{"formula": "LaPtSi₂", "sg": "No. 63", "case": "(101) surface plane", "xc": "r²SCAN", "surface energy σ [J/m^2]": 1.3}
{"formula": "NaCuO", "sg": "No. 139", "xc": "the study of doping limits (r²SCAN, against HSE06's band edges)", "n-type Fermi-level limit below EC [eV]": -0.05, "lowest Fermi level attainable by p-type doping, referenced to the VBM [eV]": -0.33}
{"formula": "Mo15S19", "sg": "P63/m", "case": "(10-10) surface", "xc": "r²SCAN", "molecular H₂ adsorption energy (DFT, r2SCAN) [eV]": -0.39}
{"formula": "Zr₄NbC₄", "sg": "No. 87", "xc": "r²SCAN", "E_f [eV atom⁻¹]": -0.9}
{"formula": "La₄ThN₅", "sg": "No. 87", "xc": "r²SCAN", "bulk modulus B0 [GPa]": 139}
{"formula": "Sc₅Ge₂Se₂", "sg": "No. 64", "xc": "r²SCAN+rVV10", "bulk modulus B0 [GPa]": 85}
{"formula": "YSc₂Sb", "sg": "No. 63", "xc": "r²SCAN+rVV10", "net spin moment [μB per atom]": 0.0}
{"formula": "Mg₄Cu", "sg": "No. 127", "case": "(001) surface plane", "xc": "r²SCAN", "remark": "on the second side of (001), next to Mg", "H₂ dissociation barrier starting from the gas-phase molecule at the r2SCAN level [eV]": 0.78, "TS energy for H₂ bond scission calculated with the r2SCAN meta-GGA [eV]": 0.78, "r2SCAN dissociative adsorption energy of H₂ (adjacent fragments) [eV]": -0.35}
{"formula": "Cu₂CdSiSe₄", "sg": "No. 121", "case": "without spin polarization", "xc": "r²SCAN", "E_f [eV atom⁻¹]": -0.5}
{"formula": "Er₂HfS₅", "sg": "No. 62", "xc": "HSE06", "remark": "without spin-orbit coupling", "valence-band Nv*K* at the HSE06 level": 1.0, "hole mass mh along the lowest-mass direction with the HSE06 hybrid functional [mₑ]": 0.58, "mh* in the heaviest direction (HSE06) [mₑ]": 0.89, "smallest HSE06 direct gap between the top two valence bands near the band edge [eV]": 0.09, "assured hole Fermi surface complexity factor (HSE06)": 1.0, "assured hole density-of-states effective mass (HSE06) [mₑ]": 0.71}
{"formula": "HfOsSi", "sg": "P-62m", "xc": "r²SCAN", "bulk modulus B0 [GPa]": 236}
{"formula": "Li₂Sn₂Se₃", "sg": "No. 12", "case": "(110) surface plane", "xc": "r²SCAN+rVV10", "surface energy σ [J/m^2]": 0.3}
{"formula": "SnTe₃", "sg": "No. 123", "xc": "r²SCAN+rVV10", "E_f [eV atom⁻¹]": -0.1}
{"formula": "Mg₂Cd₂Te₃Se", "sg": "No. 115", "xc": "r²SCAN", "high-frequency dielectric constant ε∞ (r2SCAN)": 5.98}
{"formula": "defect chalcopyrite HgGa2S4", "sg": "I-4", "case": "(100) surface", "xc": "r²SCAN+rVV10", "remark": "about 0.6 eV less on a face of like energy", "E_vac − E_CBM (semilocal DFT) [eV]": 5.05, "ionization potential (semilocal DFT) [eV]": 7.12}
{"formula": "Zr₄O", "sg": "No. 148", "xc": "PBEsol", "E_f [eV atom⁻¹]": -1.2}
{"formula": "Ni₉Ge₄B₂", "sg": "No. 121", "case": "(001) surface plane, without spin polarization", "xc": "r²SCAN", "surface energy σ [J/m^2]": 1.4}
{"formula": "La₁₁In₈Ga₁₂ZrO₄₈", "sg": "No. 22", "xc": "r²SCAN", "maximum local magnetic moment [μB]": 0.30, "magnetisation μ0M [T]": 0.00, "energy change from FM to the most stable non-FM ordering [meV per magnetic atom]": -12}
{"formula": "LiMoO2(AsO4)", "sg": "Pna21", "xc": "r²SCAN", "E_f [eV atom⁻¹]": -1.9}
{"formula": "NaGaSi₂O₆ clinopyroxene", "xc": "HSE06 (on a learned potential's structures, which DFT didn't relax again where its forces were small, with any size correction from that potential's own relaxations, and in HSE06's lattice)", "energy barrier for interstitial hydrogen migration in three dimensions with the HSE06 hybrid functional [eV]": 1.111}
{"formula": "Zn₂SiO₄-III", "case": "phosphorus substituting for silicon (P_Si)", "xc": "a hydrogen-like model (on r²SCAN's band mass)", "remark": "a hydrogen-like estimate", "depth of the defect donor level from the conduction band edge (HSE06 hybrid functional) [eV]": 0.12, "deepest defect level from the nearest band edge (HSE06) [eV]": 0.12}
{"formula": "Ti2ON2", "sg": "P1", "xc": "DD-RSH-CAM", "theoretical electronic band gap [eV]": 2.2}
{"formula": "geikielite (MgTiO3)", "sg": "R-3", "xc": "r²SCAN", "stabilisation energy of the self-trapped hole relative to the delocalised hole [eV]": 0.70, "depth of the hole polaron level [eV]": 1.94, "depth of the small hole polaron state localised on oxygen [eV]": 1.94}
{"formula": "Ba₃AgSn₃", "sg": "No. 44", "case": "(001) surface plane", "xc": "the study of adsorption in HSE06+D4 (starting from r²SCAN+rVV10's structures)", "remark": "on one of two sides that nearly tie", "ΔE_ads(HCOO) at the HSE06-D4 level [eV]": -2.85, "E_ads(COOH) − E_ads(HCOO) (HSE06+D4) [eV]": 1.269}
{"formula": "MgNi2Si2", "sg": "I4/mmm", "case": "(103) surface", "xc": "RPBE", "CO adsorption energy (RPBE) [eV]": -1.00}
{"formula": "BeGeAsP", "sg": "No. 9", "case": "chromium substituting for germanium (Cr_Ge)", "xc": "the study of a defect (r²SCAN, against HSE06's band edges)", "energy of formation of the defect with the Fermi energy at the gap centre, in the growth limit that favours it [eV]": 1.36}
{"formula": "MgZnO₂", "sg": "No. 156", "xc": "DD-r²SCANH with spin-orbit coupling", "offset of the lowest direct gap above the band gap computed with DD-r²SCANH [eV]": 0.00}
{"formula": "Ag₄₀BiSb₇S₃₂", "sg": "No. 8", "xc": "r²SCANh", "volume [Å³ per atom]": 21}
{"formula": "orthorhombic PbZrO₃", "case": "scandium substituting for zirconium (Sc_Zr)", "xc": "the study of a defect (r²SCAN, against HSE06's band edges, with one trapped carrier's self-interaction removed)", "impurity formation energy for a Fermi level at the center of the band gap [eV]": -0.26}
{"formula": "HgZnB₄C₁₆N₁₆", "sg": "No. 164", "xc": "HSE06+D3", "theoretical electronic band gap [eV]": 6.4}
{"formula": "LiAlSiO4", "sg": "I-4", "xc": "r²SCAN", "E_f [eV atom⁻¹]": -3.0, "experiment": "LiAlSiO4 (β-eucryptite): formation enthalpy -2115 kJ/mol, or -3.1318 eV/atom (298 K)"}
{"formula": "Zr₃₆Pb₁₂SiO₁₂", "sg": "No. 1", "case": "without spin polarization", "xc": "r²SCAN", "E_f [eV atom⁻¹]": -1.2}